Calculated properties

When a surface Ni atom (bonded to 6 Al and 4 Ni, and to W of the adsorbate; 0.2 Å below the adsorbate-free surface's top heavy atom) beside reacted WF6 (split into F5W (on Al and Ni) and F (on Al)) on bare NiAl(110) (coverage 1.08 per nm²) is calculated with r2SCAN ΔSCF on r2SCAN+rVV10 geometries (remark: its lab check passed, but had no case like this; other products may be lower), the core-level Ni 2p3/2 binding energy (from the Fermi level, calibrated to one measured line) is 853.48 eV, the core-level Ni 2p3/2 binding-energy shift (relative to the substrate's own line) is 0.61 eV, the initial-state part of the Ni 2p3/2 shift (relative to the substrate's own line) is 0.80 eV and the final-state (screening) part of the Ni 2p3/2 shift (relative to the substrate's own line) is -0.19 eV.